| crystal | space group | case | functional | remark | surface energy [J/m²] |
|---|---|---|---|---|---|
| (311) cubic NbTlO3 surface | No. 227 | - | DFT (PBEsol) | - | 0.79 |
| Hf2ON2 | Ibca | (111) surface | r2SCAN meta-GGA | - | 1.44 |
| (111) orthorhombic V5B6 surface | No. 51 | - | r2SCAN meta-GGA | - | 3.32 |
| (10-14) rhombohedral UCaSb2 surface | No. 166 | - | r2SCAN meta-GGA | - | 0.55 |
| (10-17) rhombohedral HfNiO3 surface | No. 148 | - | r2SCAN+U | - | 1.11 |
| (-211) triclinic Se5S surface | No. 1 | - | r2SCAN+rVV10 | - | 0.23 |
| (10-14) rhombohedral V4TlS8 surface | No. 160 | - | r2SCAN meta-GGA | - | 0.20 |
| (301) monoclinic CdIr5NiMgB2 surface | No. 10 | - | r2SCAN meta-GGA | - | 2.02 |
| Mg5TeSe3S | P3m1 | (0001) surface | r2SCAN meta-GGA | may be polar | 0.63 |
| (100) monoclinic TiZr2Ba2O8 surface | No. 8 | - | r2SCAN meta-GGA | - | 1.08 |
| Sr2As7I | P213 | (100) surface | r2SCAN meta-GGA | - | 0.29 |
| (100) tetragonal SnZn2SiAs4 surface | No. 82 | - | r2SCAN meta-GGA | - | 0.79 |